Calculations on Cs2Sr2W3O12 (cesium strontium tungsten oxide) [P213] with r2SCAN (remark: without LO-TO splitting) yield a highest-frequency Γ mode without LO–TO splitting of 975 cm⁻¹.
Calculations on half-Heusler BiCuMg with r²SCAN+rVV10 yield a density of 7.77 g/cm3, a signed distance to the hull of all other phases (positive above) of 28 meV atom⁻¹, an E_coh per atom of 2.98 eV per atom and a DOS(E_F) of 0.15 per eV per atom.
Calculations on CrSBr [Pmmn] with r²SCAN+rVV10 yield an electron DOS mass of 3.46 m_0, a lightest principal electron mass of 0.23 m_0, an electron effective mass in the heaviest direction of 33.31 m_0, an interband spacing to the next-higher band at the electron band edge of 0.00 eV, a hole density-of-states effective mass of 0.87 m_0 and a hole effective mass in the lightest direction of 0.50 m_0.
Calculations on CuInBr4 (copper indium bromide) [P-42c] with r²SCAN+rVV10 yield a heat of formation of -0.74 eV per atom.